First-principles data

In experiments on LaLuO3 (perovskite, Pnma), the optical gap is 5.6 eV. With HSE06, we obtain for LaLuO3 in P3m1 a calculated E_g of 5.7 eV. With HSE06, we obtain for Li3SbO4 (lithium orthoantimonate) in #31 (P = 3 GPa) a calculated E_g of 4.5 eV.